First-principles data

compound  symmetry  functional  result
PtV₂  Fm3̄m  DFT-PBE  volumetric mass density 9.32 g/cm^3; E_hull (compound itself excluded from the hull) 676 meV atom⁻¹; cohesive energy (E_coh) 5.24 eV per atom; DOS(E_F) 1.55 per eV per atom
AgAu₂I₃  Cmc2₁  r2SCAN+rVV10  volumetric mass density 7.47 g/cm^3; E_hull (compound itself excluded from the hull) 58 meV atom⁻¹; cohesive energy (E_coh) 2.59 eV per atom
CuLa₂NiO₅  C2/c  DFT-r2SCAN  volumetric mass density 6.90 g/cm^3; E_hull (compound itself excluded from the hull) 46 meV atom⁻¹; cohesive energy (E_coh) 5.86 eV per atom
KCrF6  R-3  r2SCAN+U  volumetric mass density 3.10 g/cm^3; E_hull (compound itself excluded from the hull) -51 meV atom⁻¹
HIrTi  P4/mmm  DFT-r2SCAN  volumetric mass density 12.61 g/cm^3; E_hull (compound itself excluded from the hull) 77 meV atom⁻¹; cohesive energy (E_coh) 5.34 eV per atom; DOS(E_F) 0.36 per eV per atom
rubidium phosphide (Rb₃P)  P6₃/mmc  LAK  volumetric mass density 3.00 g/cm^3; E_hull (compound itself excluded from the hull) 10 meV atom⁻¹
Fe2CrO4  Cmc21  r2SCAN+U  volumetric mass density 5.55 g/cm^3; E_hull (compound itself excluded from the hull) 101 meV atom⁻¹
LaCu2B2C  I4/mmm  DFT-r2SCAN  volumetric mass density 6.60 g/cm^3; E_hull (compound itself excluded from the hull) 118 meV atom⁻¹; cohesive energy (E_coh) 5.56 eV per atom; DOS(E_F) 0.33 per eV per atom
AgLiS  Cmme  DFT-PBEsol  volumetric mass density 4.65 g/cm^3
TlCuHgSe2  I-4m2  r2SCAN+rVV10  volumetric mass density 8.78 g/cm^3; cohesive energy (E_coh) 2.72 eV per atom
CrF₆Gd  Fm3̄m  r2SCAN+U  volumetric mass density 3.83 g/cm^3; E_hull (compound itself excluded from the hull) 64 meV atom⁻¹
CdPbSr₂  Fm3̄m  DFT-r2SCAN  volumetric mass density 6.12 g/cm^3; E_hull (compound itself excluded from the hull) 2 meV atom⁻¹; cohesive energy (E_coh) 2.46 eV per atom; DOS(E_F) 0.09 per eV per atom
TlInS2  R-3m  DFT-r2SCAN  volumetric mass density 6.56 g/cm^3; E_hull (compound itself excluded from the hull) -32 meV atom⁻¹; cohesive energy (E_coh) 3.30 eV per atom
CsInSe₃Sr  Cmcm  DFT-PBE  volumetric mass density 4.22 g/cm^3; E_hull (compound itself excluded from the hull) 34 meV atom⁻¹; cohesive energy (E_coh) 3.38 eV per atom
AlGe₅Mn₆Sc  P6̄m2  DFT-r2SCAN  volumetric mass density 6.83 g/cm^3; E_hull (compound itself excluded from the hull) 22 meV atom⁻¹; cohesive energy (E_coh) 3.86 eV per atom; DOS(E_F) 0.37 per eV per atom
K2C7N10  P1  r2SCAN+rVV10  volumetric mass density 2.16 g/cm^3; E_hull (compound itself excluded from the hull) 73 meV atom⁻¹; cohesive energy (E_coh) 5.58 eV per atom